Computed values

Calculations on a neutral Fe vacancy (next to 3 Fe and 7 Ga) in ZrFe5Ga7 in Cm (26-atom cell, from the pure elements) with r2SCAN yield a defect formation energy of 1.1 eV. Calculations on a neutral Cr vacancy in Nb2CrMn in P4/mmm (32-atom cell, from the pure elements) with BEEF-vdW (remark: doubtful: it includes the strain energy of another functional's geometry) yield a defect formation energy of 1.6 eV. With r2SCAN, we obtain for a neutral N-on-P antisite in B3N2P in C222 (24-atom cell, from the pure elements) a defect formation energy of -2.6 eV. Calculations on a neutral Cu interstitial in LiSc2BiO6 in R3 (40-atom cell, from the pure elements) with HSE06 yield a defect formation energy of 0.3 eV. Calculations on a neutral Ge interstitial (Ge_i) in Sc3Ge4 in Cmcm (in the germanium-rich limit, using a cell of 42 atoms) with HSE06 (remark: doubtful: it includes the strain energy of another functional's geometry) yield a defect formation energy of 2.0 eV. With PBEsol, we obtain for the neutral vanadium vacancy (Vac_V) in vanadium monosulfide in P-6m2 (in the sulfur-rich limit, using a cell of 36 atoms) a defect formation energy of -1.0 eV. Calculations on the neutral Ge vacancy (V_Ge) (site 12 of 13) in SnGe13 in R3m (in the tin-rich limit, using a cell of 42 atoms) with HSE06 (remark: doubtful) yield a defect formation energy of 2.9 eV. With optPBE-vdW, we obtain for neutral Ag on the Cu site (Ag_Cu) in AgCuS6 in P-1 (32-atom cell, chemical potentials of the pure elements) (remark: doubtful: it includes the strain energy of another functional's geometry) a defect formation energy of 0.5 eV. With r2SCAN+SOC, we obtain for neutral Ge on the Pd site (Ge_Pd) in SrPdRhGe2 in P4/nmm (30-atom cell, chemical potentials of the pure elements) (remark: doubtful: it includes the strain energy of another functional's geometry) a defect formation energy of 0.8 eV. Calculations on a neutral N interstitial in Mg2RhIn3 in Pmma (24-atom cell, from the pure elements) with HSE06 (remark: doubtful: it includes the strain energy of another functional's geometry) yield a defect formation energy of 1.8 eV. Calculations on the neutral Se vacancy (V_Se) (next to 3 Cd and 1 Zn) in MgCdZnSe3 in P3m1 (48-atom cell, chemical potentials of the pure elements) with r2SCAN yield a defect formation energy of 2.9 eV. With mBEEF, we obtain for a neutral He interstitial defect (He_i) in barium cuprate in P3_121 (36-atom cell, chemical potentials of the pure elements) (remark: doubtful: it includes the strain energy of another functional's geometry) a defect formation energy of 0.6 eV.